HfO2 (Pca21, #29), Ti on the Hf site, most stable geometry for each charge state by DFT-HSE06 (remark: not checked against measurements) => ΔEf (q = 0) at a hydrostatic volume change ΔV/V0 = -1.5% -89 meV, ΔEf (q = 0) at a hydrostatic volume change ΔV/V0 = +1.5% 60 meV, ΔE_form (-2% biaxial strain, (001) plane, q = 0) -209 meV, ΔE_form (+2% biaxial strain, (001) plane, q = 0) 35 meV, change in defect formation energy at -1% strain under uniaxial stress along [100], charge state 0 -11 meV, change in defect formation energy at +1% strain under uniaxial stress along [100], charge state 0 -8 meV